| compound | symmetry | case | functional | density of states within about 0.2 eV of the Fermi level [states/eV per atom] |
|---|---|---|---|---|
| LaSb2 (lanthanum diantimonide) | Cmmm, No. 65 | on the lattice of LaBi2 | r2SCAN-L | 0.455 |
| La2PdAs2 | P6_3/mmc, No. 194 | +3% biaxial strain in the (0001) plane | rMGGAC | 0.094 |